Q: What does r2SCAN meta-GGA give for Ni2NbSi in P63/mmc?
A: The magnetic moment is 0.32 μB per atom.

Q: What does r2SCAN+rVV10 give for MgScSbO5 in P42/mmc?
A: The magnetic moment is 0.00 μB per atom.